Compound, Symmetry, Theory, Remark, net spin moment [μB per atom]
Sr4Zn4Ge19, I-43m, r2SCAN, -, 0.00
tetragonal KScOF₂, P4/mmm, r2SCAN, -, 0.00
Li2YON, P3m1, r2SCAN, -, 0.00
monoclinic Sr₅Rh₁₆O₃₂, P2/m, r2SCAN, the magnetic order is undecided, 0.08
Ni7Pt24Bi, Pm-3m, r2SCAN, the magnetic order is undecided, 0.16
tetragonal Ti₃Cu₂CdGa₆, P4/mmm, r2SCAN+rVV10, -, 0.00
BaTi3Sb4, Fmmm, r2SCAN+rVV10, -, 0.00
tetragonal Zr₉Si₇O₃₂, I-42m, r2SCAN, -, 0.00
hexagonal Zr₃CdB₄, P-6m2, r2SCAN, -, 0.00
tetragonal LuV₃₁C₃₁H, I4mm, r2SCAN, -, 0.00
tetragonal RhCu₂Be₃, P4/mmm, r2SCAN, -, 0.00
monoclinic Cs₂BeSiTe₂Se₂, C2, r2SCAN, -, 0.00
tetragonal CoZr₂GeTe₂, P-4m2, r2SCAN, -, 0.00
Mn2Al3Si2, Cm, r2SCAN, -, 0.00
trigonal NiCu₆Sn₂, P3m1, r2SCAN, -, 0.00
monoclinic HfZr₇AgAl₂Pb₄N₄, Pm, r2SCAN, -, 0.00